DFT results

| Formula | Case | Theory | Remark | E_rel of the parent crystal (reference: bulk monoclinic P21/c) [meV per cation] |
|---|---|---|---|---|
| unsupported (001) nanosheet comprising 5 cationic layers of orthorhombic Pbcn-ZrO2 | indexed with a = 5.0 Å, b = 5.6 Å, c = 5.2 Å, no adsorbates | r2SCAN+rVV10 | not checked against measurements | 142.5 |
| free-standing (111) slab of polar orthorhombic (Pca21) HfO2 with 5 cation layers | polar axis ∥ c, double-sided HF adsorption at 4 per 45 Å² per face | r2SCAN+rVV10 | not checked against measurements | 44.8 |
| freestanding (100)-oriented tetragonal Hf0.5Zr0.5O2 (P42/nmc) thin film with a thickness of 6 cation layers | Miller indices referred to a 3.6 × 3.6 × 5.2 Å cell, alternating Hf and Zr planes, clean surface | PBEsol on r2SCAN+rVV10 geometries | not checked against measurements | 106.7 |